DFT results

## amorphous SiO2 with 1.4 free OH per nm², ligand transfer O* + WOF4 → O-WOF3* + F*, which hands F to a top Si atom (originally bonded to 4 O), 1.45 nm² cell
HSE06-D3(BJ)//r²SCAN+rVV10 results
remark: not checked against measurements; one patch of a glass that a learned potential made; the site is in a strained three-membered ring; the surface is metastable, as it has a lower form
E_ads of the reactant prior to reaction (more negative = stronger binding): -1.01 eV
energy of reaction, separated reactants to product: -2.17 eV
best-site reaction energy, ΔEr, with the separated reactants as the zero of energy: -2.29 eV

## silicon (111) surface with one Si–H bond per top-layer atom, reaction Si-H* + SiH(NMe2)3 → Si-SiH(NMe2)2* + HNMe2 (ligand exchange on a hydrogen-ended surface), in-plane supercell area of 1.15 nm²
r²SCAN+rVV10 results
remark: not checked against measurements
E(pre-reaction complex) − E(surface) − E(gas-phase reactant): -0.51 eV
reaction energy from separated reactants to separated products: 0.30 eV
reaction energy from isolated reactants to adsorbed products (before desorption): -0.11 eV
ΔE_des (gaseous product): 0.41 eV